ωB97M-V//r2SCAN+rVV10 predicts that the reaction O-H* + Ru(tmm)(CO)3 → O-Ru(CO)3(tmm·H)* (Ru(tmm)(CO)3 = tricarbonyl(trimethylenemethane)ruthenium) on hydroxylated hexagonal La₂O₃(0001) (10.0 OH/nm²) (1.20 nm² cell) (remark: r2SCAN+rVV10 missed its lab check on barriers; the saddle may be that of another motion; the slab has a lower form; the surface has many forms, and lower ones may exist) has a transition-state level, with the zero of energy at the separated reactants of 0.47 eV.